DFT results

When a c-ZrO$_{2}$ (111) slab in vacuum (Fm-3m, 5 cation layers) (at -1.5% biaxial strain, bare, held to its symmetry) is calculated with r²SCAN+rVV10 (remark: not checked against measurements; keeps its phase only while its symmetry is held; the k-mesh can miss a band edge), the electron affinity (from the bulk band edge, mean of both faces) is 3.41 eV.

We ran HSE06 on r²SCAN+rVV10 geometries on a free-standing HfO$_{2}$ slab (parent phase: tetragonal P42/nmc, orientation: (001), cation layers: 6) (Miller indices referred to a 3.6 × 3.6 × 5.2 Å cell, under +3% biaxial strain, clean surfaces, symmetry-constrained) (remark: not checked against measurements; keeps its phase only while its symmetry is held; the k-mesh can miss a band edge) and found that its electron affinity (from the bulk band edge, mean of both faces) is 2.91 eV.